Computed values

1. overlayer of CH on Si-terminated NbSi<sub>2</sub>(10-12), surface cell area 1.53 nm²: r²SCAN+rVV10//rev-vdW-DF2 (remark: not checked against measurements; the surface itself rearranges; at best metastable in rev-vdW-DF2; a forced packing, past saturation) mean energy of formation per adsorbate from CH<sub>4</sub>(g) and H<sub>2</sub>(g) at 11.7 per nm² 1.83 eV
2. SiH adsorbed on Ru/Si-terminated CsCl-type RuSi(110), surface cell area 0.97 nm²: r²SCAN+rVV10//rev-vdW-DF2 (remark: not checked against measurements) mean energy of formation per adsorbate from SiH<sub>4</sub>(g) and H<sub>2</sub>(g) at 1.0 per nm² -0.48 eV, mean energy of formation per adsorbate from SiH<sub>4</sub>(g) and H<sub>2</sub>(g) at 4.1 per nm² -0.71 eV, mean energy of formation per adsorbate from SiH<sub>4</sub>(g) and H<sub>2</sub>(g) at 8.2 per nm² -0.66 eV
3. overlayer of CN species on the NiSi(010) slab terminated by both Ni and Si atoms (bulk axes b < a < c), surface cell area 1.16 nm²: RPBE//rev-vdW-DF2 (remark: not checked against measurements; lies above a mixture of thinner and denser layers in rev-vdW-DF2) E<sub>f</sub>/adsorbate (mean) at 8.7 per nm², gas references CH<sub>4</sub>, NH<sub>3</sub> and H<sub>2</sub> 3.20 eV, E<sub>f</sub>/adsorbate (mean) at 10.4 per nm², gas references CH<sub>4</sub>, NH<sub>3</sub> and H<sub>2</sub> 3.51 eV
4. an adlayer of MoCp on Mo(110), 1.75 nm² cell: rev-vdW-DF2 (remark: not checked against measurements) E<sub>f</sub> per adsorbate at 0.6 nm⁻² (average, referenced to Mo(s), CH<sub>4</sub>(g) and H<sub>2</sub>(g)) 4.98 eV, E<sub>f</sub> per adsorbate at 1.7 nm⁻² (average, referenced to Mo(s), CH<sub>4</sub>(g) and H<sub>2</sub>(g)) 4.37 eV, E<sub>f</sub> per adsorbate at 2.9 nm⁻² (average, referenced to Mo(s), CH<sub>4</sub>(g) and H<sub>2</sub>(g)) 4.50 eV, E<sub>f</sub> per adsorbate at 3.4 nm⁻² (average, referenced to Mo(s), CH<sub>4</sub>(g) and H<sub>2</sub>(g)) 4.51 eV, E<sub>f</sub> per adsorbate at 4.0 nm⁻² (average, referenced to Mo(s), CH<sub>4</sub>(g) and H<sub>2</sub>(g)) 4.59 eV
5. Ni(111) surface with a 2,4-pentanedionate adlayer, 0.85 nm² cell, acac: acetylacetonate: r²SCAN+rVV10//rev-vdW-DF2 (remark: not checked against measurements) E<sub>f</sub>/adsorbate (mean) at 1.2 per nm², gas references CH<sub>4</sub>, H<sub>2</sub>O and H<sub>2</sub> 4.37 eV, E<sub>f</sub>/adsorbate (mean) at 2.4 per nm², gas references CH<sub>4</sub>, H<sub>2</sub>O and H<sub>2</sub> 4.57 eV, E<sub>f</sub>/adsorbate (mean) at 3.5 per nm², gas references CH<sub>4</sub>, H<sub>2</sub>O and H<sub>2</sub> 4.86 eV, E<sub>f</sub>/adsorbate (mean) at 4.7 per nm², gas references CH<sub>4</sub>, H<sub>2</sub>O and H<sub>2</sub> 5.45 eV
6. an adlayer of TiCp on Al-terminated γ-TiAl(110), 1.37 nm² cell: rev-vdW-DF2 (remark: not checked against measurements; at best metastable in rev-vdW-DF2) E<sub>f</sub> per adsorbate at 5.1 nm⁻² (average, referenced to Ti(s), CH<sub>4</sub>(g) and H<sub>2</sub>(g)) 4.84 eV
7. atomic carbon on the Si-terminated (011) face of RhSi with the MnP structure (lattice axes b < a < c), surface cell area 1.58 nm²: r²SCAN+rVV10//rev-vdW-DF2 (remark: not checked against measurements; the surface itself rearranges; at best metastable in rev-vdW-DF2) mean energy of formation per adsorbate from CH<sub>4</sub>(g) and H<sub>2</sub>(g) at 10.7 per nm² 3.25 eV
8. (CH<sub>3</sub>)<sub>3</sub>CN/W(110), surface cell area 1.78 nm²: optB88-vdW//rev-vdW-DF2 (remark: not checked against measurements; the surface itself rearranges; a forced packing, past saturation) E<sub>f</sub>/adsorbate (mean) at 4.5 per nm², gas references CH<sub>4</sub>, NH<sub>3</sub> and H<sub>2</sub> 1.62 eV, E<sub>f</sub>/adsorbate (mean) at 5.1 per nm², gas references CH<sub>4</sub>, NH<sub>3</sub> and H<sub>2</sub> 2.25 eV
9. an adlayer of CH3O on Co/Si-terminated CoSi(100), 1.17 nm² cell: r²SCAN+rVV10//rev-vdW-DF2 (remark: not checked against measurements; the surface itself rearranges; at best metastable in rev-vdW-DF2; the energy of spin polarization is rev-vdW-DF2's; the slab's lower magnetic state isn't used) E<sub>f</sub>/adsorbate (mean) at 8.5 per nm², gas references CH<sub>4</sub>, H<sub>2</sub>O and H<sub>2</sub> 0.48 eV, E<sub>f</sub>/adsorbate (mean) at 10.2 per nm², gas references CH<sub>4</sub>, H<sub>2</sub>O and H<sub>2</sub> 0.72 eV, E<sub>f</sub>/adsorbate (mean) at 11.1 per nm², gas references CH<sub>4</sub>, H<sub>2</sub>O and H<sub>2</sub> 0.88 eV
10. an adlayer of CH3C on Si-terminated IrSi(011) (axes b < a < c), 1.57 nm² cell: optB88-vdW//rev-vdW-DF2 (remark: not checked against measurements) mean energy of formation per adsorbate from CH<sub>4</sub>(g) and H<sub>2</sub>(g) at 0.6 per nm² 2.12 eV, mean energy of formation per adsorbate from CH<sub>4</sub>(g) and H<sub>2</sub>(g) at 2.5 per nm² 2.18 eV
11. overlayer of CH<sub>3</sub>O on Al-terminated Al<sub>3</sub>Ti(110), surface cell area 1.4 nm²: RPBE//rev-vdW-DF2 (remark: not checked against measurements; the surface itself rearranges; at best metastable in rev-vdW-DF2) E<sub>f</sub>/adsorbate (mean) at 10.7 per nm², gas references CH<sub>4</sub>, H<sub>2</sub>O and H<sub>2</sub> 0.85 eV
12. an adlayer of CH3O on Si-terminated C54-TiSi2(111), 1.36 nm² cell: optB88-vdW//rev-vdW-DF2 (remark: not checked against measurements; the surface itself rearranges) E<sub>f</sub>/adsorbate (mean) at 2.9 per nm², gas references CH<sub>4</sub>, H<sub>2</sub>O and H<sub>2</sub> -0.17 eV, E<sub>f</sub>/adsorbate (mean) at 5.9 per nm², gas references CH<sub>4</sub>, H<sub>2</sub>O and H<sub>2</sub> -0.15 eV, E<sub>f</sub>/adsorbate (mean) at 7.3 per nm², gas references CH<sub>4</sub>, H<sub>2</sub>O and H<sub>2</sub> -0.10 eV, E<sub>f</sub>/adsorbate (mean) at 8.1 per nm², gas references CH<sub>4</sub>, H<sub>2</sub>O and H<sub>2</sub> -0.08 eV, E<sub>f</sub>/adsorbate (mean) at 8.8 per nm², gas references CH<sub>4</sub>, H<sub>2</sub>O and H<sub>2</sub> -0.06 eV
13. NH* adlayer on Si-terminated ZrSi<sub>2</sub>(021) (cell axes c < a < b), surface cell area 0.92 nm²: r²SCAN+rVV10//rev-vdW-DF2 (remark: not checked against measurements; the surface itself rearranges; may be far too high, as forms that rebuild the surface were set aside) mean energy of formation per adsorbate from NH<sub>3</sub>(g) and H<sub>2</sub>(g) at 15.3 per nm² -0.40 eV, mean energy of formation per adsorbate from NH<sub>3</sub>(g) and H<sub>2</sub>(g) at 16.4 per nm² -0.34 eV
14. homoepitaxial Ru adatom layer on Ru(10-15), surface cell area 1.35 nm²: rev-vdW-DF2 (remark: not checked against measurements) adsorbate formation energy averaged over the layer, 0.7 nm⁻², taking Ru(s) as the zero of energy for Ru 0.42 eV, adsorbate formation energy averaged over the layer, 5.9 nm⁻², taking Ru(s) as the zero of energy for Ru 0.04 eV, adsorbate formation energy averaged over the layer, 8.9 nm⁻², taking Ru(s) as the zero of energy for Ru 0.03 eV, adsorbate formation energy averaged over the layer, 17.7 nm⁻², taking Ru(s) as the zero of energy for Ru 0.03 eV
15. overlayer of (CH<sub>3</sub>)<sub>3</sub>CN on Al-terminated Al<sub>3</sub>Ta(110), surface cell area 1.86 nm²: optB88-vdW//rev-vdW-DF2 (remark: not checked against measurements) E<sub>f</sub>/adsorbate (mean) at 4.3 per nm², gas references CH<sub>4</sub>, NH<sub>3</sub> and H<sub>2</sub> 2.09 eV
16. adlayer of Me-amd on Si-terminated NiSi2(111), 1.15 nm² cell, Me-amd: N,N'-dimethylacetamidinate: r²SCAN+rVV10//rev-vdW-DF2 (remark: not checked against measurements) E<sub>f</sub>/adsorbate (mean) at 0.9 per nm², gas references CH<sub>4</sub>, NH<sub>3</sub> and H<sub>2</sub> 3.48 eV, E<sub>f</sub>/adsorbate (mean) at 1.7 per nm², gas references CH<sub>4</sub>, NH<sub>3</sub> and H<sub>2</sub> 3.63 eV, E<sub>f</sub>/adsorbate (mean) at 2.6 per nm², gas references CH<sub>4</sub>, NH<sub>3</sub> and H<sub>2</sub> 3.79 eV, E<sub>f</sub>/adsorbate (mean) at 3.5 per nm², gas references CH<sub>4</sub>, NH<sub>3</sub> and H<sub>2</sub> 4.06 eV, E<sub>f</sub>/adsorbate (mean) at 4.3 per nm², gas references CH<sub>4</sub>, NH<sub>3</sub> and H<sub>2</sub> 4.56 eV
17. overlayer of SiF on Si-terminated CoSi<sub>2</sub>(111), surface cell area 1.12 nm²: RPBE//rev-vdW-DF2 (remark: not checked against measurements) E<sub>f</sub>/adsorbate (mean) at 11.7 per nm², gas references HF, SiH<sub>4</sub> and H<sub>2</sub> -0.83 eV
18. NH overlayer on CoAl(110) with both Al and Co exposed, surface cell area 0.91 nm²: RPBE//rev-vdW-DF2 (remark: not checked against measurements) mean energy of formation per adsorbate from NH<sub>3</sub>(g) and H<sub>2</sub>(g) at 1.1 per nm² 0.03 eV, mean energy of formation per adsorbate from NH<sub>3</sub>(g) and H<sub>2</sub>(g) at 4.4 per nm² -0.02 eV, mean energy of formation per adsorbate from NH<sub>3</sub>(g) and H<sub>2</sub>(g) at 6.6 per nm² 0.04 eV, mean energy of formation per adsorbate from NH<sub>3</sub>(g) and H<sub>2</sub>(g) at 14.3 per nm² 0.79 eV
19. overlayer of SiF on Si-terminated TaSi<sub>2</sub>(10-12), surface cell area 1.53 nm²: r²SCAN+rVV10//rev-vdW-DF2 (remark: not checked against measurements) E<sub>f</sub>/adsorbate (mean) at 0.7 per nm², gas references HF, SiH<sub>4</sub> and H<sub>2</sub> -1.83 eV, E<sub>f</sub>/adsorbate (mean) at 2.0 per nm², gas references HF, SiH<sub>4</sub> and H<sub>2</sub> -1.89 eV, E<sub>f</sub>/adsorbate (mean) at 3.9 per nm², gas references HF, SiH<sub>4</sub> and H<sub>2</sub> -1.85 eV, E<sub>f</sub>/adsorbate (mean) at 7.9 per nm², gas references HF, SiH<sub>4</sub> and H<sub>2</sub> -1.64 eV, E<sub>f</sub>/adsorbate (mean) at 9.8 per nm², gas references HF, SiH<sub>4</sub> and H<sub>2</sub> -1.46 eV
20. atomic nitrogen overlayer on the Mo/Si-terminated tetragonal MoSi<sub>2</sub>(110) surface, surface cell area 1.25 nm²: rev-vdW-DF2 (remark: not checked against measurements; the surface itself rearranges; lies above a mixture of thinner and denser layers in rev-vdW-DF2; may be far too high, as forms that rebuild the surface were set aside) adsorbate formation energy averaged over the layer, 12.8 nm⁻², with the chemical potential set by N<sub>2</sub>(g) -0.40 eV
21. adlayer of atomic Al on Al-terminated θ-CuAl2(001), surface cell area 1.46 nm²: rev-vdW-DF2 (remark: not checked against measurements; lies above a mixture of thinner and denser layers in rev-vdW-DF2) adsorbate formation energy averaged over the layer, 2.7 nm⁻², taking Al(s) as the zero of energy for Al 0.10 eV, adsorbate formation energy averaged over the layer, 5.5 nm⁻², taking Al(s) as the zero of energy for Al 0.06 eV, adsorbate formation energy averaged over the layer, 8.2 nm⁻², taking Al(s) as the zero of energy for Al 0.01 eV
22. CN overlayer on IrAl(110) with both Al and Ir exposed, surface cell area 1.02 nm²: RPBE//rev-vdW-DF2 (remark: not checked against measurements; at best metastable in rev-vdW-DF2; a forced packing, past saturation) E<sub>f</sub>/adsorbate (mean) at 12.7 per nm², gas references CH<sub>4</sub>, NH<sub>3</sub> and H<sub>2</sub> 3.86 eV
23. an adlayer of acac on Al/Ni-terminated NiAl(110), 1.64 nm² cell, acac: acetylacetonate: rev-vdW-DF2 (remark: not checked against measurements; the surface itself rearranges; at best metastable in rev-vdW-DF2; may be far too high, as forms that rebuild the surface were set aside) E<sub>f</sub>/adsorbate (mean) at 4.9 per nm², gas references CH<sub>4</sub>, H<sub>2</sub>O and H<sub>2</sub> 5.06 eV
24. NH<sub>2</sub>/Ir(111), surface cell area 1.03 nm²: RPBE//rev-vdW-DF2 mean energy of formation per adsorbate from NH<sub>3</sub>(g) and H<sub>2</sub>(g) at 15.5 per nm² 0.92 eV
25. atomic Ti adlayer on Si-terminated TiSi(210) (b < c < a), surface cell area 0.97 nm²: optB88-vdW//rev-vdW-DF2 (remark: not checked against measurements; lies above a mixture of thinner and denser layers in rev-vdW-DF2) adsorbate formation energy averaged over the layer, 4.1 nm⁻², taking Ti(s) as the zero of energy for Ti 0.71 eV
26. C adlayer on the mixed Al/Ru-terminated RuAl(110) surface, surface cell area 1.01 nm²: RPBE//rev-vdW-DF2 (remark: not checked against measurements; lies above a mixture of thinner and denser layers in rev-vdW-DF2) mean energy of formation per adsorbate from CH<sub>4</sub>(g) and H<sub>2</sub>(g) at 9.9 per nm² 2.65 eV
27. atomic I adlayer on Si-terminated HfSi(210) (b < c < a), surface cell area 1.07 nm²: rev-vdW-DF2 (remark: not checked against measurements) adsorbate formation energy averaged over the layer, 0.9 nm⁻², with the chemical potential set by I2(g) -1.82 eV, adsorbate formation energy averaged over the layer, 1.9 nm⁻², with the chemical potential set by I2(g) -1.82 eV, adsorbate formation energy averaged over the layer, 2.8 nm⁻², with the chemical potential set by I2(g) -1.82 eV, adsorbate formation energy averaged over the layer, 3.7 nm⁻², with the chemical potential set by I2(g) -1.83 eV, adsorbate formation energy averaged over the layer, 4.7 nm⁻², with the chemical potential set by I2(g) -1.75 eV, adsorbate formation energy averaged over the layer, 5.6 nm⁻², with the chemical potential set by I2(g) -1.72 eV
28. CHC overlayer on Ti<sub>5</sub>Si<sub>3</sub>(0001) with both Si and Ti exposed, surface cell area 1.44 nm²: r²SCAN+rVV10//rev-vdW-DF2 (remark: not checked against measurements; run without spin, with rev-vdW-DF2's change with spin added; the program warned about an electronic state) mean energy of formation per adsorbate from CH<sub>4</sub>(g) and H<sub>2</sub>(g) at 0.7 per nm² 1.06 eV, mean energy of formation per adsorbate from CH<sub>4</sub>(g) and H<sub>2</sub>(g) at 2.8 per nm² 1.70 eV, mean energy of formation per adsorbate from CH<sub>4</sub>(g) and H<sub>2</sub>(g) at 3.5 per nm² 2.03 eV, mean energy of formation per adsorbate from CH<sub>4</sub>(g) and H<sub>2</sub>(g) at 5.6 per nm² 2.63 eV, mean energy of formation per adsorbate from CH<sub>4</sub>(g) and H<sub>2</sub>(g) at 6.9 per nm² 2.95 eV
29. CHC/Co(0001), surface cell area 0.85 nm²: rev-vdW-DF2 (remark: not checked against measurements; the surface itself rearranges) mean energy of formation per adsorbate from CH<sub>4</sub>(g) and H<sub>2</sub>(g) at 9.4 per nm² 3.28 eV
30. rhodium (211) substrate carrying an adsorbed layer of atomic carbon, surface cell area 1.07 nm²: RPBE//rev-vdW-DF2 (remark: the surface itself rearranges) mean energy of formation per adsorbate from CH<sub>4</sub>(g) and H<sub>2</sub>(g) at 5.6 per nm² 1.68 eV, mean energy of formation per adsorbate from CH<sub>4</sub>(g) and H<sub>2</sub>(g) at 7.5 per nm² 1.75 eV, mean energy of formation per adsorbate from CH<sub>4</sub>(g) and H<sub>2</sub>(g) at 9.4 per nm² 1.79 eV, mean energy of formation per adsorbate from CH<sub>4</sub>(g) and H<sub>2</sub>(g) at 11.2 per nm² 1.89 eV, mean energy of formation per adsorbate from CH<sub>4</sub>(g) and H<sub>2</sub>(g) at 13.1 per nm² 2.09 eV
31. SiH overlayer on ScSi(010) (mixed Sc/Si termination, c < a < b), surface cell area 1.16 nm²: optB88-vdW//rev-vdW-DF2 (remark: not checked against measurements; the program warned about an electronic state) mean energy of formation per adsorbate from SiH<sub>4</sub>(g) and H<sub>2</sub>(g) at 12.0 per nm² -0.12 eV, mean energy of formation per adsorbate from SiH<sub>4</sub>(g) and H<sub>2</sub>(g) at 13.8 per nm² -0.01 eV
32. adlayer of TaCp on N-terminated ε-TaN(10-11), surface cell area 1.12 nm²: optB88-vdW//rev-vdW-DF2 (remark: not checked against measurements; a forced packing, past saturation) E<sub>f</sub> per adsorbate at 5.4 nm⁻² (average, referenced to Ta(s), CH<sub>4</sub>(g) and H<sub>2</sub>(g)) 5.15 eV